Computed values

crystal & symmetry & case & theory & computed largest E_g near the Fermi energy [eV] & computed electronic gap between occupied and empty levels [eV] \\
\hline
Sn3Ge4S3Te4 & Cm & neutral Ge vacancy (site 1 of 4), 42-atom cell & DFT (r2SCAN) & 0.248 & 0.000 \\
PtN2O2 & R-3m & - & hybrid DFT (HSE06) & 3.324 & 3.324 \\